First-principles data

Crystal & Space group & Functional & Theoretical band-gap energy [eV] \\
\hline
Sn(TeO3)2 & P21/c & DFT-PBE & 3.72 \\
Ba5Pb3 & I4/mcm & DFT-r2SCAN & 0.00 \\
KTiF5 & C222_1 & DFT-PBE & 4.58 \\
Rb3YCl6 & R-3c & DFT-HSE06 & 6.57 \\
Sc2CoC3 & Amm2 & DFT-r2SCAN & 0.00 \\
KMn2O4 & P21/m & DFT-PBE & 0.00 \\
Fe2N & Pnnm & DFT-PBE & 0.00 \\
TlHg3O2F3 & C2 & r2SCAN+rVV10 & 1.94 \\